First-principles data

Compound & System & Functional & Remark & Result \\
\hline
HCOOH* → HCO* + OH* elementary step on rhodium (111) with 1.3 acac ligands per square nanometre & 1.57 nm² cell, acac: acetylacetonate & RPBE//rev-vdW-DF2 & the barrier may be too high, as the path starts above the reactants' lowest state; any barrier to entering the layer is left out & ETS − E(gas-phase reactant) 0.76 eV \\
the reaction Ir(CH2CHCH2)3* → Ir(CH2CHCH2)2(CH2CCH2)* + H* on Ir(211) precovered with 7.7 CO per nm² & 1.82 nm² cell & r2SCAN+rVV10//rev-vdW-DF2 & the same calculation in rev-vdW-DF2 missed its lab check on clean surfaces' barriers; any barrier to entering the layer is left out & ETS − E(gas-phase reactant) -2.27 eV \\
dissociation HCHO* → HCO* + H* on the Mo(110) surface precovered with 1.1 toluene molecules per nm² & lateral cell area: 1.75 nm² & optB88-vdW//rev-vdW-DF2 & the same calculation in rev-vdW-DF2 missed its lab check on clean surfaces' barriers; any barrier to entering the layer is left out & ETS − E(gas-phase reactant) -1.93 eV \\
the reaction Ru(CH2CHCHCH2)(PhEt)* → Ru(CH2CHCHCH2)* + PhEt* on Ru(0001) precovered with 5.0 O per nm² & 1.59 nm² cell, PhEt: ethylbenzene & RPBE//rev-vdW-DF2 & - & ETS − E(gas-phase reactant) 0.64 eV; TS energy shift, covered minus clean surface, gas-referenced 0.96 eV \\